DFT results

compound & system & method & remark & energy of the initial state relative to the neutral dangling bond alone, H2 in the gas and a hole at the valence edge of 4H-SiC [eV] & energy of the transition state relative to the neutral dangling bond alone, H2 in the gas and a hole at the valence edge of 4H-SiC [eV] & energy of the final state relative to the neutral dangling bond alone, H2 in the gas and a hole at the valence edge of 4H-SiC [eV] \\
\hline
Si dangling bond with two C back-bonds and one N back-bond near the nitridated SiO$_2$/4H-SiC(11$\bar{2}$0) interface & 0.6 Å into the 4H-SiC from interface 1, total charge +1, reaction: Si-H + H on an anion → bare Si + H2 & r²SCAN & one path at one site in one model; the same calculation in HSE06 missed its lab check & -2.76 & -0.76 & -1.10 \\